With mBEEF, we obtain for a Cd-on-Ag substitution in Al7Ag (Fm-3m) (1 in every 4 substituted) (remark: doubtful: it includes the strain energy of another functional's geometry) an energy of substitution of 0.64 eV. Calculations on a Sc-on-Hf substitution in Co4VHf (F-43m) (1 in every 4 substituted) with MACE-MPA-0 (machine-learned potential) yield an energy of substitution of 0.16 eV.